Computed values

* ZnSiN₂ (R3m), substitutional oxygen on the nitrogen site (O_N) (next to 3 Si and 1 Zn), on 1 of 14 sublattice sites: PBE0 (remark: doubtful) cell spin magnetic moment 0.000 μ_B, maximum atom-resolved spin moment 0.000 μ_B